Calculated properties

With PBEsol, we obtain for NbMo [Pm-3m] (-3% uniaxial strain along [110], other dimensions held) a mean nearest-neighbor separation of 2.709 Å, a shortest center-to-vertex distance in the Nb coordination polyhedron of 2.709 Å and a distance from Nb to its farthest first-shell neighbor of 2.764 Å.